First-principles data

When bulk GaP (phase not stated) is measured, the band gap is 2.24 eV (indirect, fundamental absorption edge).
Task: estimate the HSE12 result for the (001) surface of gallium monophosphide (GaP) in No. 136 (t_film = 7.7 Å).
Answer: calculated Eg 2.49 eV

Task: estimate the PBEsol result for Cr2TaW in No. 225.
Answer: mean density of states in a window of roughly ±0.2 eV centred on EF 0.587 states/eV per atom, mean Fermi velocity ⟨vF⟩ 5.106 10⁵ m/s, G_Hill 111.9 GPa, Hill Young's modulus EH 294.9 GPa, elastic stiffness constant C11 483.6 GPa and elastic stiffness constant C12 164.0 GPa

Task: estimate the PET-MAD-S 1.6 (machine-learned potential) result for an arsenic-on-tungsten substitution (As_{W}) in delta-tungsten mononitride (substitution level 1/18).
Answer: substitutional energy 2.19 eV

Q: What does r²SCAN give for a neutral silver antisite on the titanium site (Ag_{Ti}) (next to 3 Ag, 5 Al, 4 Cu and 4 Ti) in AgAl2CuTi2 in No. 38 (36-atom host supercell)?
A: The average outward breathing displacement of the defect's nearest neighbours is 0.017 angstrom and the maximum host-atom displacement is 0.046 angstrom.

Q: What does r2SCAN+SOC give for C15 Cr2Nb in No. 227?
A: The mean density of states in a window of roughly ±0.4 eV centred on EF is 1.019 states/eV per atom.

Q: What does HSE06 give for a (100) surface slab of Al6Co2Ni3Pt (~12 Å thick ({102} of the parent tetragonal lattice), outermost Co replaced by Ir)?
A: The mean density of states in a window of roughly ±0.2 eV centred on EF is 0.272 states/eV per atom, the spin polarization near the Fermi level is 4.69 % and the maximum spin magnetic moment on a single atom is 1.366 μ_B.

Q: What does HSE03 give for the (100) surface of trinickel silicide (Ni3Si) in No. 139 (t_film = 7.0 Å)?
A: The mean density of states in a window of roughly ±0.2 eV centred on EF is 0.637 states/eV per atom.

Q: What does PBEsol give for MnPt7Si2 in No. 139 (remark: not the ground state; without LO-TO splitting)?
A: The highest optical phonon frequency at Γ is 417 1/cm.

Task: estimate the HSE06 result for a (11-20)-oriented Cl2FrI surface in No. 166 (t_film = 9.5 Å).
Answer: ionisation energy 6.61 eV

Q: What does B3PW91 give for ordered Al0.75In0.25O in No. 38?
A: The calculated Eg is 3.54 eV.

Q: What does PET-OMat-S (machine-learned potential) give for Y4Co4InGa in P4/m?
A: The formation energy is -0.31 eV atom⁻¹.

Task: estimate the rev-vdW-DF2 result for a 2D sheet of AlClS in No. 156 (2-layer slab).
Answer: cleaving energy 0.32 J/m^2

Q: What does r2SCAN+rVV10 give for a neutral titanium vacancy (V_{Ti}) in Al2O6PbTi in No. 15 (40-atom host supercell)?
A: The calculated largest gap near EF is 1.907 eV and the calculated E_gap (HOMO-LUMO) is 0.532 eV.

Task: estimate the r²SCAN result for Au13Cu2 in No. 2.
Answer: mean density of states in a window of roughly ±0.4 eV centred on EF 0.274 states/eV per atom

Task: estimate the r²SCAN result for a neutral Pd vacancy (next to 11 Au and 1 Pd) in Pd3Au8 in C2/m (33-atom cell).
Answer: average outward breathing displacement of the defect's nearest neighbours -0.032 angstrom and maximum host-atom displacement 0.057 angstrom

Q: What does PBEsol give for a neutral platinum vacancy (V_{Pt}) in BPt2 in No. 70 (24-atom host supercell)?
A: The mean density of states in a window of roughly ±0.4 eV centred on EF is 0.295 states/eV per atom.

Q: What does MACE-MPA-0 (machine-learned potential) give for ordered Zr0.8Ti0.2N in No. 87?
A: The B0 is 253 GPa.

Task: estimate the r²SCAN result for the (11-20) surface of Ti2Co3Al2 in R3m (6.9 Å film) (remark: doubtful: two programs disagree under PBEsol).
Answer: magnetic moment 0.40 μB per atom

Q: What does HSE06 give for the neutral carbon interstitial (C_{i}) in Pt9SnZn2 in No. 123 (24-atom host supercell)?
A: The mean density of states in a window of roughly ±0.4 eV centred on EF is 0.414 states/eV per atom.

Q: What does PBEsol give for a lead-on-scandium substitution (Pb_{Sc}) in AlB2-type scandium diboride (4.17% Pb-doped)?
A: The mean density of states in a window of roughly ±0.4 eV centred on EF is 0.289 states/eV per atom.

Task: estimate the HSE06 result for the (010) surface of ScNiGe in Pnma (4.0 Å film) (remark: doubtful: this k-mesh is coarse for a metal).
Answer: ionisation energy 4.22 eV

Q: What does PBEsol+DMFT give for C2NTi3 in No. 12?
A: The largest paramagnetic-state d-shell local moment at long times is 0.070 μ_B and the maximum instantaneous local moment of a d shell is 1.479 μ_B.

Task: estimate the PBEsol result for Cs3RbIr2Cl2Br10 in Pmm2.
Answer: volume 31.3 Å³/atom

Task: estimate the r²SCAN result for Cd substituting for In in AgZnInSe3 in Cm (1 in 6).
Answer: lattice constant a 13.95 angstrom, b lattice parameter 4.114 angstrom, unit-cell parameter c 6.055 angstrom, average distance from the dopant site to its 4 nearest neighbors 2.637 angstrom and atomic volume change ΔΩ/Ω0 -0.288 %